Dy2O3 (Ia-3, No. 206), Hf_Dy, on the 8a site with 6 O neighbours at a mean 2.28 Å; DD-RSH-CAM (remark: this charge state isn't settled); d_min(Hf–O), q = +1 2.10 Å; off-centre displacement of the Hf atom at charge +1 0.01 Å; d_min(Hf–O), q = -1 2.10 Å; off-centre displacement of the Hf atom at charge -1 0.28 Å